Simulation summary

When hexafluorobutadiene adsorbed on bare monoclinic HfO2(-111) (coverage 0.76 per nm², intact) is calculated with ωB97M-V//r²SCAN+rVV10 (remark: not checked against measurements; at best metastable, as a reacted form is lower in r2SCAN+rVV10), the adsorption energy (negative if bound) is -2.19 eV.
When W(CO)6 adsorbed on β-Si3N4(0001) carrying 6.0 F atoms and 6.0 NH groups per square nanometre (coverage 0.67 per nm², intact) is calculated with ωB97M-V//r²SCAN+rVV10 (remark: not checked against measurements), the adsorption energy (negative if bound) is -0.57 eV.
When SiMe2(NMe2)2 adsorbed on bare anatase TiO2(101) (coverage 0.86 per nm², intact) is calculated with RPBE-D3//r²SCAN+rVV10 (remark: not checked against measurements), the adsorption energy (negative if bound) is -1.42 eV.
We ran HSE06-D3//r²SCAN+rVV10 on atomic H adsorbed on bare InAs(110) (coverage 0.64 per nm²) (remark: the same calculation in r2SCAN+rVV10 missed its lab check) and found that its adsorption energy (negative if bound) is -1.72 eV and its adsorption energy (against half a free H2 molecule) is 0.55 eV.